Simulation summary

crystal & symmetry & method & result \\
\hline
IrNiMg$_2$ & #123 & r2SCAN & Ni 3d orbital occupancy per atom 9.1; centre of gravity of the occupied Ni 3d states with respect to the Fermi energy -1.37 eV; Ir 5d orbital occupancy per atom 8.7; centre of gravity of the occupied Ir 5d states with respect to the Fermi energy -2.15 eV \\
Ni$_3$SbP$_4$O$_{16}$ & #6 & r²SCAN+U & elastic stiffness constant C$_{44}$ 53.2 GPa; elastic stiffness constant C$_{55}$ 50.4 GPa; elastic stiffness constant C$_{66}$ 40.5 GPa; elastic stiffness constant C$_{15}$ -0.5 GPa; elastic stiffness constant C$_{25}$ 0.4 GPa; elastic stiffness constant C$_{35}$ 9.0 GPa \\